DFT results

r2SCAN+rVV10 run on bare W(110) surface, C atom (bonded to 3 H and C) of intact adsorbed butanal, adsorbate coverage of 0.88 per nm² finished: d(C–H) = 1.09 Å, C–C bond length = 1.52 Å, Δz above the uppermost heavy atom of the adsorbate-free surface = 4.3 Å
r2SCAN+rVV10 run on (101) face of alpha-cristobalite SiO2 carrying 4.9 hydroxyls per square nanometre as single silanols, C atom (in a molecule with no bond to the surface; bonded to 3 H and C; one of 3 alike) of intact adsorbed B(OEt)3, adsorbate coverage of 0.61 per nm² finished: d(C–H) = 1.09 Å, C–C bond length = 1.51 Å, Δz above the uppermost heavy atom of the adsorbate-free surface = 1.8 Å
r2SCAN+rVV10 run on (0001) surface of β-Si3N4 with OH and NH coverages of 6.0 and 6.0 nm⁻², C atom (bonded to 3 H and In; one of 3 alike) of intact adsorbed InMe3, adsorbate coverage of 0.67 per nm² (remark: the surface is metastable, as it has a lower form) finished: d(C–H) = 1.09 Å, d(C–In) = 2.17 Å, Δz above the uppermost heavy atom of the adsorbate-free surface = 2.2 Å
r2SCAN+rVV10 run on H:Si0.5Ge0.5(100)-(2×1) with both atoms of every dimer singly H-terminated, C atom (in C4H10AlO; bonded to 3 H and Al) of the adsorbed product of the step Si-H* + AlMe2(OiPr) → Si-AlMe(OiPr)* + CH4, adsorbate coverage of 0.82 per nm² (remark: one random arrangement of the alloy; the product may have lower forms) finished: d(C–H) = 1.09 Å, d(C–Al) = 1.94 Å, Δz above the uppermost heavy atom of the adsorbate-free surface = 2.7 Å
r2SCAN+rVV10 run on (111)-oriented bixbyite In2O3 with a bare surface, C atom (bonded to 3 H and C) of intact adsorbed EtOH, adsorbate coverage of 0.56 per nm² finished: d(C–H) = 1.09 Å, C–C bond length = 1.51 Å, Δz above the uppermost heavy atom of the adsorbate-free surface = 2.1 Å
r2SCAN+rVV10 run on clean (110)-oriented InAs surface, C atom (in C2H6Al; bonded to 3 H and Al; C-Al 1.95 Å) of the adsorbed product of the step AlMe3 → AlMe2* + Me*, adsorbate coverage of 0.64 per nm² (remark: the product may have lower forms) finished: d(C–H) = 1.09 Å, Δz above the uppermost heavy atom of the adsorbate-free surface = 2.9 Å
r2SCAN+rVV10 run on hydroxylated (-111) surface of monoclinic HfO2 with 2.3 terminal and 2.3 bridging OH groups per nm², C atom (bonded to 3 H and C; one of 6 alike) of intact adsorbed 2,2,6,6-tetramethyl-3,5-heptanedione (enol), adsorbate coverage of 0.57 per nm² (remark: at best metastable, as a reacted form is lower) finished: d(C–H) = 1.09 Å, C–C bond length = 1.54 Å, Δz above the uppermost heavy atom of the adsorbate-free surface = 2.1 Å
r2SCAN+rVV10 run on clean (110)-oriented RuAl surface, C atom (bonded to H and 2 C, and to Ru of the surface; one of 2 alike) of intact adsorbed RuCp2, adsorbate coverage of 1.00 per nm² (remark: partly dissociated, with a bond stretched by over 18%; at best metastable, as a reacted form is lower) finished: d(C–H) = 1.09 Å, d_min(C–C) = 1.45 Å, maximum C–C bond length = 1.51 Å, distance from adsorbate C to the bonded surface Ru atom = 2.15 Å, Δz above the uppermost heavy atom of the adsorbate-free surface = 2.1 Å
r2SCAN+rVV10 run on bare rutile-phase TiO2 (110) substrate, C atom (in C6H14N; bonded to H, N and 2 C; one of 2 alike) of the adsorbed product of the step SiH3(NiPr2) → SiH3* + NiPr2*, adsorbate coverage of 0.87 per nm² (remark: the product may have lower forms) finished: d(C–H) = 1.09 Å, d(C–N) = 1.48 Å, d_min(C–C) = 1.52 Å, maximum C–C bond length = 1.53 Å, Δz above the uppermost heavy atom of the adsorbate-free surface = 2.1 Å
r2SCAN+rVV10 run on hydroxylated β-Ga2O3(010), with 5.8 terminal OH and 5.8 bridging OH per nm², C atom (in C4H10GaO3; bonded to 2 H, C and Ga; C-C 1.54 Å, C-Ga 1.97 Å) of the adsorbed product of the step O-GaEt2* + O3 → O-GaEt(CH2CH2-OOOH)* (earlier: GaEt3 binds at O-H and loses Et as C2H6), coverage 0.73 per nm² (remark: the product may have lower forms) finished: d(C–H) = 1.09 Å, Δz above the uppermost heavy atom of the adsorbate-free surface = 0.6 Å
r2SCAN+rVV10 run on hydroxylated (-111) surface of monoclinic ZrO2 with 4.5 bridging OH groups per nm², C atom (bonded to 2 H and 2 C; one of 2 alike) of intact adsorbed BuSH, adsorbate coverage of 0.75 per nm² (remark: at best metastable, as a reacted form is lower; a bond of the surface opens) finished: d(C–H) = 1.10 Å, d_min(C–C) = 1.52 Å, maximum C–C bond length = 1.53 Å, Δz above the uppermost heavy atom of the adsorbate-free surface = 1.6 Å
r2SCAN+rVV10 run on bare Mo(110) surface, C atom (bonded to H and 2 C, and to Mo of the surface; C-C 1.43 to 1.47 Å, C-surface Mo 2.49 Å; one of 3 alike) of intact adsorbed SiPh(OMe)3, adsorbate coverage of 0.65 per nm² finished: d(C–H) = 1.09 Å, Δz above the uppermost heavy atom of the adsorbate-free surface = 2.2 Å
r2SCAN+rVV10 run on amorphous Ta2O5 with 4.7 OH per nm², C atom (in C4H10AlO; bonded to H, O and 2 C) of the adsorbed product of the step O-H* + AlMe2(OiPr) → O-AlMe(OiPr)* + CH4, coverage 0.79 per nm² (remark: one small patch, and a learned potential made the glass; the surface is metastable, as it has a lower form; the product may have lower forms) finished: d(C–H) = 1.10 Å, d(C–O) = 1.43 Å, C–C bond length = 1.52 Å, Δz above the uppermost heavy atom of the adsorbate-free surface = 1.5 Å